PET-MAD, by classical dynamics at 300 K predicts that K2PdAs2 (Cmcm) (temperature: 1200) has a linear thermal expansion at 300 K in dynamics under a universal potential of 30.6 10⁻⁶/K.

PET-MAD, by classical dynamics at 300 K predicts that tetragonal lanthanum vanadate (temperature: 1200) has a linear thermal expansion at 300 K in dynamics under a universal potential of 4.1 10⁻⁶/K.

PET-OMat, by classical dynamics at 300 K gives NbFe3Al6 (Pmm2) (temperature: 1200) a linear thermal expansion at 300 K in dynamics under a universal potential of 12.5 10⁻⁶/K.

PET-MAD, by classical dynamics at 300 K predicts that TiVB3 (Pmma) (temperature: 1600) has a linear thermal expansion at 300 K in dynamics under a universal potential of 9.8 10⁻⁶/K.

PET-MAD, by classical dynamics at 300 K predicts that Pa2Ru2Sn (P4/mbm) (temperature: 1200) has a linear thermal expansion at 300 K in dynamics under a universal potential of 1.1 10⁻⁶/K.

PET-MAD, by classical dynamics at 300 K gives HfTc2Sb (Fm-3m) (temperature: 1200) a linear thermal expansion at 300 K in dynamics under a universal potential of 9.3 10⁻⁶/K.

PET-MAD, by classical dynamics at 300 K gives NiAlGe (F-43m) (temperature: 1200) a linear thermal expansion at 300 K in dynamics under a universal potential of 12.4 10⁻⁶/K.

PET-MAD, by classical dynamics at 300 K predicts that ZrIrSi (Pnma) (temperature: 1600) has a linear thermal expansion at 300 K in dynamics under a universal potential of 8.4 10⁻⁶/K.

PET-OMat, by classical dynamics at 300 K gives U3Ir4Ge4 (Immm) (temperature: 1200) a linear thermal expansion at 300 K in dynamics under a universal potential of 10.6 10⁻⁶/K.

PET-MAD, by classical dynamics at 300 K predicts that Na3Li5F8 (F222) (temperature: 800) has a linear thermal expansion at 300 K in dynamics under a universal potential of 43.3 10⁻⁶/K.

PET-MAD, by classical dynamics at 300 K gives LaPt2Sn2 (P21/m) (temperature: 1200) a linear thermal expansion at 300 K in dynamics under a universal potential of 10.8 10⁻⁶/K.

PET-OMat, by classical dynamics at 300 K gives Na2Fe(SO4)2 (C2/c) (temperature: 1200) a linear thermal expansion at 300 K in dynamics under a universal potential of 24.0 10⁻⁶/K.

PET-MAD, by classical dynamics at 300 K gives GeSi2O6 (Cm) (temperature: 1200) a linear thermal expansion at 300 K in dynamics under a universal potential of 15.1 10⁻⁶/K.

PET-MAD, by classical dynamics at 300 K gives lithium metaborate (LiBO2) (I-42d) (temperature: 3200) a linear thermal expansion at 300 K in dynamics under a universal potential of 14.1 10⁻⁶/K.

PET-MAD, by classical dynamics at 300 K gives Pd3Pb2S2 (Imma) (temperature: 800) a linear thermal expansion at 300 K in dynamics under a universal potential of 16.9 10⁻⁶/K.

PET-MAD, by classical dynamics at 300 K predicts that Ti3Pt3Al2 (P63/mcm) (temperature: 1200) has a linear thermal expansion at 300 K in dynamics under a universal potential of 10.6 10⁻⁶/K.

PET-MAD, by classical dynamics at 300 K gives Nb5Al3B (P63/mcm) (temperature: 2400) a linear thermal expansion at 300 K in dynamics under a universal potential of 8.8 10⁻⁶/K.

PET-OMat, by classical dynamics at 300 K predicts that NpPt2Ge2 (P21/c) (temperature: 1200) has a linear thermal expansion at 300 K in dynamics under a universal potential of 13.9 10⁻⁶/K.

PET-MAD, by classical dynamics at 300 K gives CsAlTiO4 (F-43m) (temperature: 1200) a linear thermal expansion at 300 K in dynamics under a universal potential of -1.1 10⁻⁶/K.

PET-OMat, by classical dynamics at 300 K predicts that CeTh2O6 (P-3m1) (temperature: 2400) has a linear thermal expansion at 300 K in dynamics under a universal potential of 12.9 10⁻⁶/K.

PET-MAD, by classical dynamics at 300 K gives LuAuSn (F-43m) (temperature: 1200) a linear thermal expansion at 300 K in dynamics under a universal potential of 11.7 10⁻⁶/K.

PET-MAD, by classical dynamics at 300 K predicts that CsTaWO6 (Ima2) (temperature: 1200) has a linear thermal expansion at 300 K in dynamics under a universal potential of 7.0 10⁻⁶/K.